First-principles data

reaction Ni(dmap)2* → Ni(CH3N(CH3)CH2C(CH3)O)(dmap)* + H* on Al-terminated NiAl(100), dmap: 1-dimethylamino-2-propoxide by harmonic transition-state theory on r2SCAN+rVV10//rev-vdW-DF2 (remark: the same calculation in rev-vdW-DF2 missed its lab check on barriers; close to its periodic image, so may depend on the cell's size; the barrier may be too low, as DFT didn't follow the whole path) => common logarithm of the rate constant of the back reaction in s⁻¹ per site, at 300 °C and unit coverages 6.2
H2* → 2 H* on C6H6-precovered Mo(321) (1.8 C6H6/nm²), 1.67 nm² of surface per periodic cell by harmonic transition-state theory on RPBE//rev-vdW-DF2 => common logarithm of the rate constant of the back reaction in s⁻¹ per site, at 300 °C and unit coverages 2.7, log10 of the reactive sticking probability at 300 °C, assuming no blocking by the layer -1.7
surface reaction RuO(chd)(ads) → RuO(ads) + chd(ads) on Ru(0001), chd: 1,3-cyclohexadiene by harmonic transition-state theory on RPBE//rev-vdW-DF2 (remark: the barrier may be too low, as DFT didn't follow the whole path) => common logarithm of the rate constant of the back reaction in s⁻¹ per site, at 300 °C and unit coverages 3.6
H-transfer step H2O(ad) + hfac(ad) → OH(ad) + hfacH(ad) on the (100) facet of Ir, Hhfac: hexafluoroacetylacetone (enol), hfac: hexafluoroacetylacetonate by harmonic transition-state theory on optB88-vdW//rev-vdW-DF2 (remark: the same calculation in rev-vdW-DF2 missed its lab check on barriers) => common logarithm of the rate constant of the back reaction in s⁻¹ per site, at 300 °C and unit coverages 9.3
SiFI* → SiI* + F* on the Si/Ti-terminated C54-TiSi2(131) surface (lattice parameters a < b < c) by harmonic transition-state theory on RPBE//rev-vdW-DF2 => common logarithm of the rate constant of the back reaction in s⁻¹ per site, at 300 °C and unit coverages 5.3
HfI4* + SiCl3* → HfI3* + SiCl3I* on the Si-terminated HfSi(210) surface, Miller indices referred to axes b < c < a by harmonic transition-state theory on RPBE//rev-vdW-DF2 (remark: an adsorbate has partly split; close to its periodic image, so may depend on the cell's size; the barrier may be too low, as DFT didn't follow the whole path; a much lower path may exist) => common logarithm of the rate constant of the back reaction in s⁻¹ per site, at 300 °C and unit coverages 4.3
reaction Rh(hfac)(CO)2* + H* → Rh(CO)2* + Hhfac* on Rh(111), Hhfac: hexafluoroacetylacetone (enol), hfac: hexafluoroacetylacetonate by harmonic transition-state theory on optB88-vdW//rev-vdW-DF2 (remark: the same calculation in rev-vdW-DF2 missed its lab check on barriers; a ligand is bound by another atom than usual; the saddle is only one stage's, and another may be higher; DFT didn't follow the whole path) => common logarithm of the rate constant of the back reaction in s⁻¹ per site, at 300 °C and unit coverages 6.1